Calculations on an O atom (bonded to 2 Ga and 1 Zn; 1.91 Å from the defect) at an O vacancy (charge +2; the missing O was bonded to 1 In, 1 Ga and 2 Zn; nearest metals In at 2.4 Å, Zn at 2.4 Å, Ga at 2.6 Å, Zn at 3.0 Å and Zn at 3.2 Å) in a-InGaZnO₄ (cooling rate 270 K/ps) with r2SCAN meta-GGA (remark: not checked against measurements; a learned potential made the glass; without the cell's charged background, about 0.2 eV higher per unit of positive charge; with the core hole its sign may differ) yield an initial-state chemical shift of the O 1s binding energy from its mean in the defect-free film of 0.34 eV and an initial-state ΔBE(O 1s) vs. the same atom without the defect of -0.06 eV.